Q: What does RPBE//r2SCAN+rVV10 give for the ligand transfer F* + Ga(CH3)3 → CH3* + GaF(CH3)2, which hands CH3 to a top Si atom (originally bonded to 3 O and 1 F) on SiO2(101) (α-cristobalite) with 4.9 F nm⁻² (1.63 nm² cell) (remark: r2SCAN+rVV10 missed its lab check on barriers)?
A: The E(TS) − E(adsorbed state) is 1.22 eV, the energy of the transition state relative to the isolated reactants is 1.48 eV, the energy barrier of the back reaction from the adsorbed products is 0.97 eV and the highest overall barrier between any state and a later state, with the desorption step counted is 1.48 eV.

Task: estimate the optB88-vdW//r2SCAN+rVV10 result for the reaction MoOCl3* + H2 → MoHCl3(OH)* on NH2/NH3-terminated AlN(0001) (75%/25% of top-layer Al sites) after N-H* + MoOCl4 → N-MoOCl3* + HCl (1.00 nm² cell) (remark: not checked against measurements; the polar slab has an unscreened field; the precursor's own reaction is doubtful; the reference surface relaxed to a lower form).
Answer: surface reaction barrier starting from the adsorbed state 2.06 eV, apparent barrier (transition state vs. separated reactants) 1.97 eV and ΔE_rxn (separated reactants → adsorbed products) 0.71 eV

Q: What does rev-vdW-DF2//r2SCAN+rVV10 give for the ligand transfer O* + COF2 → O-COF* + F*, which hands F to a top Hf atom (originally bonded to 5 O) on clean amorphous HfO2 surface (1.19 nm² cell) (remark: not checked against measurements; one patch of a glass that a learned potential made)?
A: The E(TS) − E(adsorbed state) is 0.05 eV, the energy of the transition state relative to the isolated reactants is -1.79 eV and the activation barrier in the reverse direction is 1.11 eV.

Q: What does HSE06-D3(BJ)//r2SCAN+rVV10 with a CCSD(T) cluster correction give for the reaction CH3* + H* → CH4(g) (recombinative desorption) at two neighbouring rebonded atoms at a step's foot (Si-CH3 and Ge-H) on stepped Si(001)-(2×1) with rebonded SB steps, Cl-terminated except at the reaction site (4.73 nm² cell) (remark: r2SCAN+rVV10 missed its lab check on barriers)?
A: The barrier height is 2.95 eV and the reverse barrier height with respect to the products in their adsorbed state is 1.14 eV.

Task: estimate the optB88-vdW//r2SCAN+rVV10 result for the reaction O-H* + HfCp(OMe)3 → O-Hf(OMe)3* + CpH (HfCp(OMe)3 = (cyclopentadienyl)trimethoxohafnium) on hydroxylated m-ZrO2(-111) with 4.5 × 10¹⁴ bridging OH/cm² (1.33 nm² cell) (remark: r2SCAN+rVV10 missed its lab check on barriers; includes a rearrangement of the surface).
Answer: surface reaction barrier starting from the adsorbed state 0.72 eV

Task: estimate the HSE06-D3(BJ)//r2SCAN+rVV10 result for the etch step (*N)2(*NH)SiCl + HF(g) → (*N)2SiClF···*NH2 (HF adding across the Si-N back bond (to *NH)) on (0001) face of beta-Si3N4 carrying 6.0 NH2 and 6.0 NH groups per square nanometer (1.50 nm² cell) (remark: r2SCAN+rVV10 missed its lab check on barriers).
Answer: E_act (adsorbed reactants → TS) 1.65 eV, E(TS) − E(separated reactants) 0.96 eV and backward activation energy Ea,b 0.61 eV

Task: estimate the RPBE//r2SCAN+rVV10 result for the reaction GeH4(g) → GeH3* + H* (dissociative adsorption; GeH3 goes to the Ge atom and H to the Sn atom) at the two atoms of one dimer (bare Ge and bare Sn) on otherwise H-covered Ge(001)-2×1 (2.56 nm² cell) (remark: r2SCAN+rVV10 missed its lab check on barriers).
Answer: barrier height referenced to the adsorbed state 0.95 eV, apparent activation energy (TS relative to the separated reactants) 1.16 eV and overall energy barrier (largest rise from any state to a later one) 1.16 eV

Task: estimate the RPBE//r2SCAN+rVV10 result for the reaction OMe* + H* → MeOH (ligand's removal by adsorbed hydrogen; following MeOH → OMe* + H*) on bare Ru(0001) surface (1.01 nm² cell) (remark: not checked against measurements).
Answer: barrier height 1.30 eV, reverse barrier height with respect to the products in their adsorbed state 0.85 eV and energetic span δE, max(Ej − Ei) with state j after state i, desorption included 1.30 eV